Computed values

compound	symmetry	theory	result
La2Zn3Al	Fmmm	r²SCAN	5d-projected local density of states at the Fermi level per eV per lanthanum atom 1.31; 4f-projected local density of states at the Fermi level per eV per lanthanum atom 0.090; 3d-projected local density of states at the Fermi level per eV per zinc atom 0.013; 3p-projected local density of states at the Fermi level per eV per aluminum atom 0.62
Rb4HgBr7	C2/m	r²SCAN+rVV10	5d-projected local density of states at the Fermi level per eV per mercury atom 0.00; 4p-projected local density of states at the Fermi level per eV per bromine atom 0.078